compound & space group & functional & result \\
\hline
CrScS$_{3}$ & R-3 & r2SCAN & bulk-to-shear modulus ratio 1.93; P-wave velocity V$_{P}$ 6.87 km/s; transverse acoustic velocity 3.80 km/s; mean acoustic wave velocity 4.24 km/s; Debye temp. 472 K; κ$_{L}$,min 1.1 W m⁻¹ K⁻¹ \\
La2CoGa & Cmcm & r2SCAN & average Bader volume of La 24.8 Å3; average Bader volume of Co 19.9 Å3; average Bader volume of Ga 29.9 Å3 \\
Pt$_{7}$Eu$_{3}$B$_{2}$ & R-3m & r2SCAN & elastic constant C$_{11}$ 264 GPa; elastic constant C$_{12}$ 103 GPa; elastic constant C$_{13}$ 96.6 GPa; elastic constant C$_{33}$ 262 GPa; elastic constant C$_{44}$ 52.4 GPa; elastic constant C$_{14}$ 7.0 GPa \\
Be$_{2}$MgH$_{6}$ & Ibam & r2SCAN & calculated E$_{g}$^dir 5.57 eV \\
Ag$_{4}$Br$_{5}$F$_{2}$ & C2/m & r2SCAN+rVV10 & number of electrons in occupied 4d states per Ag atom 9.7; centre of gravity of the occupied Ag 4d states with respect to the Fermi energy -2.94 eV; number of electrons in occupied 4p states per Br atom 5.3; centre of gravity of the occupied Br 4p states with respect to the Fermi energy -2.66 eV; number of electrons in occupied 2p states per F atom 5.7; centre of gravity of the occupied F 2p states with respect to the Fermi energy -3.57 eV \\
LiMo3O8 & C2/m & HSE06 & calculated E$_{g}$^dir 2.26 eV \\
SnGeTe3 & P-31m & r2SCAN+rVV10 & bulk modulus 28 GPa \\
C$_{10}$H$_{14}$S$_{2}$ & C2/c & r2SCAN+rVV10 & electron band mass 1.10 mₑ \\